Simulation summary

HSE06//r2SCAN+rVV10 run on GaN(0001), with three F for every four top Ga atoms, after adsorbing 5.7 HF per nm², 1.05 nm² cell (remark: a rebuilt layer, which a real surface needn't reach; the polar slab has an unscreened field) finished: highest occupied state of the slab's upper half relative to the vacuum level = -8.51 eV, local LUMO energy in the slab's upper half (vacuum level as zero) = -4.28 eV
r2SCAN+rVV10 run on Ge(100)-(2×1):H (one H on each dimer atom) with 4.7 H per nm² replaced by Br, 1.28 nm² cell (remark: this method missed its lab check on level shifts) finished: highest occupied state of the slab's upper half relative to the vacuum level = -5.97 eV, local LUMO energy in the slab's upper half (vacuum level as zero) = -4.61 eV
r2SCAN+rVV10 run on pristine (2×2) adatom–rest-atom Si(111) slab after HF adsorption at 7.8 per nm², 1.53 nm² cell (remark: a rebuilt layer, which a real surface needn't reach; this method missed its lab check on level shifts) finished: highest occupied state of the slab's upper half relative to the vacuum level = -6.15 eV, local LUMO energy in the slab's upper half (vacuum level as zero) = -4.79 eV